Simulation summary

PBEsol predicts that CaAuMgSi2 (space group I-4m2) has a lowest zone-center optical phonon frequency (negative if imaginary) of 102.6 cm⁻¹.
r²SCAN gives Hf2GaC (space group R-3m, #166) (under uniaxial strain of -1.5% in the [11-20] direction) (remark: without LO-TO splitting) a highest phonon wavenumber at q = 0 (without LO–TO splitting) of 609 cm⁻¹.